Simulation summary

Pb2ZrTiO6 (R3m), Nb on Pb's site, on the 3a site with 9 O neighbours at a mean 2.77 Å; DD-RSH-CAM; distance from the Nb atom to its nearest neighbour, O (charge 0): 2.05 Å; displacement of the Nb atom from the lattice site (charge 0): 0.99 Å; distance from the Nb atom to its nearest neighbour, O (charge -1): 2.08 Å; displacement of the Nb atom from the lattice site (charge -1): 1.17 Å